When the Ru(0001) surface step CH3CH2OH(a) → CH3CH2O(a) + H(a) (1.9 MeCp/nm² preadsorbed) (1.59 nm² surface supercell) is calculated with optB88-vdW//rev-vdW-DF2 (remark: not checked against measurements), the reaction energy with each species adsorbed separately is -0.74 eV.
When an O atom (bonded to 2 In and 2 Zn; 3.78 Å from the defect) at interstitial H (charge -1; as a hydroxyl; nearest metals In at 2.6 Å, In at 2.6 Å, Zn at 2.8 Å, In at 2.9 Å and Zn at 3.1 Å) in amorphous In-Ga-Zn oxide (In:Ga:Zn = 2:1:2) is calculated with DFT-r2SCAN (remark: not checked against measurements; a learned potential made the glass; it may ionize in a larger cell; metals trap two of the electrons, and in HSE06 such forms are almost never as stable as charge +1; without the cell's charged background, about 0.2 eV higher per unit of positive charge; with the core hole its sign may differ), the initial-state chemical shift of the O 1s binding energy from its mean in the defect-free film is -0.40 eV and the change in the atom's initial-state O 1s binding energy on introducing the defect is -0.01 eV.
We ran DD-r2SCAN on Zn on Al's site next to interstitial H in wurtzite AlN in P63mc (net spin 1 μB at charge -1 and 0 μB at charge -2) (remark: one charge is never the lowest (negative U); the pair isn't bound at some charges) and found that its configuration-coordinate difference ΔQ between the q = -1 and q = -2 equilibrium geometries is 1.56 amu^½ Å and its maximum atomic displacement between charge states -1 and -2 is 0.30 Å.
We ran HSE06-D3(BJ)//r2SCAN+rVV10 on the etch step (*N)Si(OH)3 + H2O(g) → *NH + Si(OH)4(g) (H2O breaking the last Si-N back bond; once the site has reacted with 2 H2O) on (0001) face of beta-Si3N4 carrying 6.0 OH and 6.0 NH groups per square nanometer (1.50 nm² supercell) (remark: not checked against measurements; the reference surface relaxed to a lower form; the surface is metastable, as it has a lower form) and found that its adsorption energy ΔE_ads of the unreacted species (more negative = more strongly bound) is -0.62 eV, its energy of reaction for infinitely separated reactants and products is 0.04 eV, its energy of the adsorbed products relative to the separated reactants is -1.10 eV and its desorption energy of the gas-phase product is 1.15 eV.
When the reaction O(g) → O(surface) on clean Nb(110) surface after uptake of 3.3 O atoms/nm² (surface unit cell of 0.92 nm²) is calculated with RPBE//r2SCAN+rVV10 (remark: r2SCAN+rVV10 missed its lab check), the coverage-averaged reaction energy, 0 → this coverage is -7.42 eV.
When F in-diffusion at Si-terminated ZrSi2(021) (axes c < a < b, the most weakly bound atom of an adsorbed layer of 9.8 F atoms/nm² (6 per cell), with the others left on the surface, from its most stable site up to 2.58 Å deep to that 2.58 to 5.16 Å deep) is calculated with BEEF-vdW on rescaled rev-vdW-DF2 geometries (remark: not checked against measurements; metastable, as a structure with a displaced host atom lies lower; the saddle leads to a state with another adatom moved), the overall ΔE‡ (no ZPE correction) is 0.70 eV.
We ran harmonic transition-state theory on r2SCAN+rVV10//rev-vdW-DF2 on the decomposition of CoCl2* to CoCl* + Cl* on the Co/Si termination of CoSi(100) in the presence of preadsorbed cobalt (20.5 atoms/nm²) (1.17 nm² surface supercell) (remark: the same calculation in rev-vdW-DF2 missed its lab check on clean surfaces' barriers; the energy of spin polarization is rev-vdW-DF2's; the slab's lower magnetic state isn't used; may be off by tenths of an eV, from the treatment of spin) and found that its log₁₀(k_−1/s⁻¹), reverse step, per site with θ = 1 for each reacting adsorbate, T = 300 °C is 12.7.
We ran DFT-r2SCAN on an Os(Ti) center in TiC in Fm-3m (Δμ_i ≤ 0 and vacancy E_f ≥ 0 as the only bounds on the rich limits, no limits from other compounds) (remark: not checked against measurements) and found that its Os impurity formation energy in the Ti-rich limit, referenced to bulk Os is 2.04 eV and its Os impurity formation energy in the C-rich limit, referenced to bulk Os is 1.24 eV.
We ran DFT-r2SCAN on a Ga atom (bonded to 4 O; 3.04 Å from the defect) (the lower in shift of 2 such) at an O vacancy holding two H (charge 0; as two H on metals; the missing O was bonded to 3 Ga; nearest metals Ga at 1.8 Å, Ga at 2.1 Å, Ga at 2.2 Å, Ga at 3.1 Å and Zn at 3.4 Å) in amorphous Ga-Zn mixed oxide with a molar Ga-to-Zn ratio of 5:1 (remark: not checked against measurements; a learned potential made the glass; with the core hole its sign may differ) and found that its initial-state chemical shift of the Ga 1s binding energy from its mean in the defect-free film is -0.28 eV and its change in the atom's initial-state Ga 1s binding energy on introducing the defect is 0.04 eV.
When a C atom (in C8H17Cu2N2; bonded to H, N and 2 C; one of 2 alike) of the adsorbed product of the step O-H* + [Cu(iPr-amd)]2 → O-Cu2(iPr-amd)* + HiPr-amd (iPr-amd = N,N'-diisopropylacetamidinato) on hydroxylated α-Al2O3(0001), with 15.3 bridging OH per nm² (coverage 0.73 per nm²) is calculated with r2SCAN on r2SCAN+rVV10 geometries (remark: the product may have lower forms), the Bader charge on C in the ground state is 0.42 e, the Bader charge on core-ionised C, counting the hole's positive charge is -0.74 e and the number of electrons gained by the adsorbate on core-hole formation from Bader analysis, which overestimates the charge transfer is 0.12.
We ran RPBE at r2SCAN's lattice on the Sc(Si)-F(i) complex in 4H-SiC in P63mc (4H host, defect with charge +1 and Cs point-group symmetry) and found that its bond length r(F–C) in the defect centre is 1.472 Å.
When an ordered monolayer of the amine C10H6F17N (R-NH2 → RNH2*, R = 1H,1H,2H,2H-perfluorodecyl) on clean MgO(100) surface (3.25 molecules/nm², 2 per cell) is calculated with rev-vdW-DF2, the number of gauche dihedrals in the tail chains is 1 per cell, the average number of bonds formed with the substrate is 1 per molecule and the mean molecule–substrate nitrogen–magnesium bond distance is 2.30 Å.
We ran DFT-r2SCAN on interstitial Cu at the Ga core of the 90° Shockley partial in GaSb in F-43m (Burgers vector 1/6⟨112⟩, line along ⟨110⟩, glide plane (111), core structure: glide set, with the double-period reconstruction, one defect per 17.3 Å of line) and found that its distance between Cu and its closest neighboring atom at the core, charge +1 is 2.49 Å, its net atomic charge of Cu at the dislocation core from Löwdin population analysis, charge state +1 is 0.76 e, its distance r from the core center, most stable site, charge state +1 is 1.1 Å and its ΔV/V (Voronoi) of its most favorable site in the clean core (q = +1) is -1.7 %.
We ran r2SCAN-D4//ωB97X-D3(BJ) on the gas-phase dissociative ionization e⁻ + CrO2Et2 → CrO2Et⁺ + C2H5 + 2 e⁻ (remark: not checked against measurements) and found that its thermochemical onset at 0 K is 10.85 eV.
We ran B3LYP-D4/C-PCM on the aqueous oxidation of the Si-Ge bond of SiH(GeH3)(OH)-GeH3 (a cluster model of SiGe) by H2SO5 (3 further explicit waters, etchant at 1 mol/L, its parts already together, multistep oxidation) (remark: this method missed its lab check; ωB97M-V's barriers for Ge and SiGe are far above those from measured etch rates) and found that its Gibbs free energy increase at 25 °C between the two points that define the ωB97M-V barrier is 68.3 kJ mol⁻¹.
We ran PBEsol + non-self-consistent spin-orbit coupling on rescaled r2SCAN geometries on an unsupported 0.98-nm-thick nanosheet with (100) faces, made of Nb3Al in Pm-3n (7-atomic-layer slab, Al/Nb termination on both surfaces, T = 300 K, transport along the higher-conductivity in-plane <100> direction) (remark: not checked against measurements; functionals differ widely on its moments) and found that its conductance per unit width in the ballistic limit is 6.07 G₀/nm, its ballistic conductance per unit cross-sectional area is 0.486 ×10¹⁵ S/m², its (G_bal/A)/(G_bal/A)_bulk is 0.537 and its conductivity relative to bulk at the same constant relaxation time is 0.370.
When an Al atom (in CH3Al; bonded to C, and to 3 Rh of the surface) of the adsorbed product of the step AlMe2* → AlMe* + Me* (earlier: AlMe3 monomer dissociates at its bond to Me) on bare Rh(111) surface (surface concentration Γ = 1.01 nm⁻²) is calculated with r2SCAN on r2SCAN+rVV10 geometries (remark: the product may have lower forms), the Bader charge on Al in the ground state is 1.95 e, the Bader charge on core-ionised Al, counting the hole's positive charge is 1.10 e and the number of electrons gained by the adsorbate on core-hole formation from Bader analysis, which overestimates the charge transfer is 1.70.
We ran PBEsol on HSE06 geometries on a Ti(Ge) center in alpha-quartz GeO2 (charge +1, spin 1/2, about C1 symmetry, nucleus: Ge with 4 O at 1.73 to 1.75 Å, 3.64 Å from the atom with the most spin) (remark: a lower, rearranged state exists) and found that its ⁷³Ge quadrupolar coupling constant is -14.4 MHz and its net spin within the atom's Voronoi cell is 0.000 electrons.
We ran DFT-r2SCAN on a Zn atom (bonded to 3 O; to 4 O without the defect; 2.43 Å from the defect) at interstitial H (charge -1; as a hydroxyl; nearest metals Zn at 2.4 Å, Zn at 2.6 Å, In at 2.7 Å, In at 2.8 Å and In at 2.8 Å) in amorphous In-Zn mixed oxide with a molar In-to-Zn ratio of 2:1 (remark: such values missed their lab check; a learned potential made the glass; it may ionize in a larger cell; metals trap two of the electrons, and in HSE06 such forms are almost never as stable as charge +1; the sign means little, as η is near 1) and found that its C_Q(⁶⁷Zn) is 12.7 MHz and its EFG tensor asymmetry is 0.97.
We ran binary-encounter-Bethe (BEB) theory on G0W0 levels//ωB97X-D3(BJ) on gaseous Sb(OH)3 (name: trihydroxoantimony) (remark: not checked against measurements) and found that its electron energy E_max at peak ionization cross section is 83 eV.
We ran r2SCAN+rVV10 on the band of the bend of OH bonded to Si (mixed with the motion of the slab's own bonds; the lower in wavenumber of 2 such; one mode per cell) at the reacting site after the step O-SiMe3* + ZnEt2 → O-ZnEt* + SiMe3Et (earlier: SiMe3(NMe2) binds at O-H and loses NMe2 as HNMe2) on hydroxylated (101) face of α-cristobalite SiO2 with 4.9 OH nm⁻² present as single silanols (1.6 nm² supercell) (remark: not checked against measurements; the product may have lower forms; less sure, as it couples to atoms that were held) and found that its surface-normal component of the infrared intensity per cell is 30 km/mol.
We ran PBEsol on r2SCAN+rVV10 geometries on a zero-bias MIM junction of FE HfO2(111) (Pca2_1) with Ru(0001) on both sides (6 cation planes thick, hcp Ru strained to fit the film, abrupt single-domain model, polarization counted from cubic fluorite, with 1/2 O removed and 1/2 N added for each outermost cation at its top interface) (remark: not checked against measurements; such voltages were far off in lab checks, mostly with the wrong sign) and found that its built-in bias from the top-minus-bottom electron barrier difference at zero electric displacement is -0.18 V.
We ran DFT-r2SCAN on Zr_i in amorphous W4N (atom relaxed after insertion at the largest voids, unweighted mean over sites) (remark: a learned potential made the glass) and found that its Bader charge of Zr at its equilibrium site is 1.52 e, its volume enclosed by the zero-flux surfaces around Zr at its equilibrium site is 12.5 Å3, its atomic magnetic moment of Zr at a local energy minimum is 0 μ_B and its minimum interatomic distance to Zr at its resting site is 2.32 Å.
We ran optB86b-vdW on a bilayer of GaSe-type Ga2SSe (S-Ga-Ga-Se from the bottom) on GaSe in AbbA BaaB stacking (site letters run upward, cations lowercase and anions uppercase, layers constrained to equal in-plane lattice constants) (remark: not checked against measurements) and found that its valence-band maximum (VBM) vs. vacuum above the slab is -5.578 eV and its conduction band minimum relative to the top vacuum level is -4.089 eV.